Computed values

Crystal	Method	Specific interfacial energy [J/m2]
CoAl/GaSb (001)	r2SCAN	1.38
W/InAlAs2 (110)	r2SCAN	2.01
Gd3Si5/AlGaSb2 (001)	r2SCAN	0.374
Dy on CdTe(001)	r2SCAN	-1.86
Zr/ZnSe (001)	r2SCAN	-0.797
NiGa/Ga2AsSb (001)	r2SCAN	0.755
Sr5Si3/Si (110)	r2SCAN	0.580
Ca/ZnS (110)	r2SCAN	-5.70
Ti/AlGaAs2 (001)	r2SCAN	-0.620
La/AlP (110)	r2SCAN	-2.48
Re on Ga2AsP(001)	r2SCAN	1.40
Be/InGaP2 (110)	r2SCAN	1.60
WGe2/CdTe (001)	r2SCAN	1.28
WSi2 on GaP(001)	r2SCAN	1.85
Li/InAlAs2 (001)	r2SCAN	-2.60
Lu on GaAs(001)	r2SCAN	-3.01
MoSi2/BP (001)	r2SCAN	1.64
Cd/SiGe (110)	r2SCAN	0.732
Mo/Ge (110)	r2SCAN	1.27
Er/InGaAs2 (001)	r2SCAN	-3.10
Ho/SiGe (001)	r2SCAN	-2.57
Nb3Ge/Si (111)	r2SCAN	0.103
Pb/Ge (001)	r2SCAN	0.710
Nb/CdS (000-1)	r2SCAN	-0.491
Ti5Si3/Si (110)	r2SCAN	0.701
Cd on InP(001)	r2SCAN	0.434
Cr3Si/Ge (110)	r2SCAN	1.71
Gd3Si5/GaSb (110)	r2SCAN	-0.132
ZrN/AlSb (110)	r2SCAN	1.40
Ag/Ge (111)	r2SCAN	0.603
Ga/In2AsP (001)	r2SCAN	0.277
LaSi2 on Ge(001)	r2SCAN	0.00144